Calculated properties

[r2SCAN] aluminum phosphate (AlPO4) (Fddd, orthorhombic): enthalpy of formation = -2.8 eV atom⁻¹ [experiment: AlPO4 (phase not stated): formation enthalpy -1733 kJ/mol (298 K)]
[r2SCAN+rVV10] ZrVTe4 (P-1, triclinic): largest site-resolved magnetic moment = 2.26 μ_B, J_s = 0.15 T, spin polarization ratio at the Fermi energy (absolute value) = 41 %, energy of the lowest non-ferromagnetic order relative to the ferromagnetic state = 23 meV per magnetic atom
[r2SCAN] Al3TiO6 (R32): crystallographic density D_x = 4.15 g/cm³, energy relative to competing phases = 64 meV/atom, E_coh = 6.46 eV atom⁻¹
[PBEsol+DMFT at 600 K with a fixed double counting, paramagnetic] CoPd5Te4 (I222, orthorhombic), double counting: fixed, bands: pbesol, kelvin: 600: DMFT gap in the paramagnetic phase = 0.0 eV, DMFT mass enhancement = 1.20, electronic specific heat coefficient γ per formula unit from dynamical mean-field theory = 18.6 mJ/(mol K²), maximum persistent local magnetic moment along one axis in the paramagnetic state (DMFT) = 0.30 μ_B, largest DMFT instantaneous local moment m_inst along the spin quantisation axis = 1.45 μ_B